According to PET-OMAD-S (machine-learned potential), a neutral Sc-on-Zn antisite (site 3 of 3) in Sc4AgZn5 (P4/mmm) (40-atom cell, from the pure elements) has a defect formation energy of 1.5 eV. At the HSE06 level, a neutral Si vacancy defect in U4Re7Si6 (Im-3m) (34 atoms per supercell, pure elements as reference) (remark: doubtful: it includes the strain energy of another functional's geometry) shows a defect formation energy of 4.4 eV. According to MACE-MPA-0 (machine-learned potential), a neutral interstitial H atom in Ga5AlSb6 (Pmm2) (24 atoms per supercell, pure elements as reference) has a defect formation energy of 1.1 eV. At the r2SCAN level, a neutral F interstitial in RbAuF6 (R-3) (24 atoms per supercell, pure elements as reference) shows a defect formation energy of 0.9 eV. According to SOGGA, a neutral Te vacancy defect in Ag3GaTe4 (I-42m) (32 atoms per supercell, pure elements as reference) (remark: doubtful: it includes the strain energy of another functional's geometry) has a defect formation energy of 0.9 eV. At the HSE06 level, a neutral Mn vacancy in Sr2MnFeO6 (P4/mmm) (40-atom cell, from the pure elements) (remark: doubtful: it includes the strain energy of another functional's geometry) shows a defect formation energy of 9.9 eV. At the optB88-vdW level, a neutral O interstitial in Ti3VO8 (Immm) (36 atoms per supercell, pure elements as reference) (remark: doubtful: it includes the strain energy of another functional's geometry) shows a defect formation energy of 0.6 eV. At the HSE06 level, a neutral Te vacancy defect in Sc2BiTe (R3m) (28 atoms per supercell, pure elements as reference) (remark: doubtful: it includes the strain energy of another functional's geometry) shows a defect formation energy of 4.0 eV. At the SevenNet-0 (machine-learned potential) level, a neutral Zn vacancy defect in TiAuZn2 (Fm-3m) (32 atoms per supercell, pure elements as reference) shows a defect formation energy of -0.7 eV. According to r2SCAN, neutral Pb on the Te site (site 4 of 4) in Pb5SnTe6 (P2/m) (24 atoms per supercell, pure elements as reference) has a defect formation energy of 2.3 eV. According to SOGGA11, a neutral Zn vacancy defect (site 1 of 2) in Zn2SnAs3 (Cc) (36 atoms per supercell, pure elements as reference) (remark: doubtful: it includes the strain energy of another functional's geometry) has a defect formation energy of 0.6 eV. At the r2SCAN level, neutral Ag on the Ir site in IrAg2Zn5 (C2/m) (32 atoms per supercell, pure elements as reference) shows a defect formation energy of 1.0 eV. According to PBEsol, a neutral Al interstitial in LaFeAl11 (P-1) (26 atoms per supercell, pure elements as reference) has a defect formation energy of 2.2 eV. According to r2SCAN, a neutral W vacancy defect (site 1 of 2) in TiWN2 (P3m1) (32 atoms per supercell, pure elements as reference) has a defect formation energy of 0.7 eV. At the PBEsol level, a neutral Cu vacancy defect (site 1 of 3) in PtCu6 (R-3m) (in the copper-rich limit, using a cell of 28 atoms) shows a defect formation energy of 1.1 eV. At the HSE06 level, a neutral Cu interstitial in BaPtBiO6 (P312) (27-atom cell, from the pure elements) (remark: doubtful: it includes the strain energy of another functional's geometry) shows a defect formation energy of -4.0 eV. At the r2SCAN-L level, neutral Hf on the Fe site in Hf2V3Fe (R-3m) (24 atoms per supercell, pure elements as reference) shows a defect formation energy of 2.2 eV. According to HSE06, a neutral Ca vacancy defect in CaRhAsF (P4/nmm) (32 atoms per supercell, pure elements as reference) (remark: doubtful: it includes the strain energy of another functional's geometry) has a defect formation energy of 2.6 eV. At the HSE06 level, neutral Ge on the Rh site in LaRh2GaGe (I4mm) (25 atoms per supercell, pure elements as reference) (remark: doubtful: it includes the strain energy of another functional's geometry) shows a defect formation energy of 2.3 eV. According to PBEsol, a neutral interstitial O atom in V3Pd2 (I4/mmm) (25 atoms per supercell, pure elements as reference) has a defect formation energy of -0.4 eV. At the SevenNet-0 (machine-learned potential) level, a neutral interstitial He atom in Ba2CuZn3Sn4 (P-4m2) (30 atoms per supercell, pure elements as reference) shows a defect formation energy of -0.4 eV. At the LDA level, a neutral Zn vacancy defect (site 5 of 5) in ordered ZnS0.5Se0.375Te0.125 (Pmm2) (32 atoms per supercell, pure elements as reference) (remark: doubtful: it includes the strain energy of another functional's geometry) shows a defect formation energy of 3.6 eV. At the PBEsol level, neutral Sb on the Zr site (14-fold site) in Zr6IrSb2 (P31m) (27 atoms per supercell, pure elements as reference) shows a defect formation energy of 0.7 eV. According to HSE06, a neutral Sb vacancy defect (site 1 of 2) in Ca8Sb5Te (I-4) (28 atoms per supercell, pure elements as reference) (remark: doubtful: it includes the strain energy of another functional's geometry) has a defect formation energy of 1.3 eV.